Computed values

[PBEsol] HoH₂O₂Cl (space group No. 11): highest spin magnetic moment among all atomic sites = 3.878 μB
[PBEsol] Ti-Ni-Al compound TiNiAl₂ (space group No. 156), (112̄0) face, 7.0 Å film: E_surf = 1.40 J/m²
[B1WC] chalcopyrite silver aluminum selenide, Cr on the Ag site, 1 in 10: calculated gap between the highest occupied and lowest unoccupied levels = 0.917 eV, total spin magnetic moment of the cell = 5 μB, highest spin magnetic moment among all atomic sites = 4.142 μB
[PBEsol] TiSn₄S₅Se₅, neutral missing Se atom (site 1 of 5) in a sheet, 30-atom cell (remark: doubtful: it relaxed to a cell whose proportions differ from the given one's by over 8%): calculated largest eigenvalue gap in the neighborhood of the Fermi level = 0.233 eV, calculated gap between the highest occupied and lowest unoccupied levels = 0.233 eV
[r2SCAN+D3(BJ)] ScBi2SbTe6 (space group Pm), As substituting for Te (site 1 of 6), 1 in 24: unit cell dimension a = 7.464 Å, unit-cell parameter b = 4.255 Å, lattice parameter c = 10.60 Å, avg. dopant–NN distance (6 neighbors) = 2.989 Å, lattice volume change on a per-atom basis = -2.115 %
[LDA (VWN)] Mo-Pd-Al compound MoPd₆Al (space group No. 123), Pb on the Mo site, 1 in 4: density of states within about 0.4 eV of the Fermi energy = 0.657 states/eV per atom, total spin magnetic moment of the cell = 0.002 μB, highest spin magnetic moment among all atomic sites = 0.001 μB
[r2SCAN] Ca-Pd-In compound CaPd₄In₂, thin film exposing the (100) face, about 8 Å thick (on the ordered crystal's own axes), with Pb for the outermost In: work function Φ = 4.26 eV
[optB86b-vdW] barium zirconium phosphide (BaZrP₂) (space group No. 166), (112̄0) face, 9.8 Å film: density of states within about 0.2 eV of the Fermi energy = 0.301 states/eV per atom